Computed values

crystal	symmetry	case	method	remark	formation energy [eV]
WRb₂ClBr₅	I4mm	neutral tungsten vacancy (V(W)), 36-atom supercell, referenced to the pure elements	rMS-RPBEl	doubtful: it includes the strain energy of another functional's geometry	1.53